Simulation summary

compound & symmetry & method & result \\
\hline
In4IrBa & Pmma & the Boltzmann equation for a metal (r2SCAN, scaled by Ziman's formula, with PBEsol's spin-orbit correction) & r2SCAN Ziman electron-phonon resistivity at 77 K, SOC-corrected where applicable 7.72 micro-ohm cm \\
Ba2CaBi2 & Pnma & r2SCAN, intrinsic part, bands filled at 300 K & spin Hall conductivity (r2SCAN) -6 ħ/e S/cm; SHC for spin along the spin-current direction (r2SCAN) 3 ħ/e S/cm \\
Ag2HgSiTeS3 & Cm & r2SCAN+rVV10 & V/N 23.7 Å^3/atom \\
NbAg3Te4 & P-43m & r2SCAN+rVV10 & compression modulus 23 GPa \\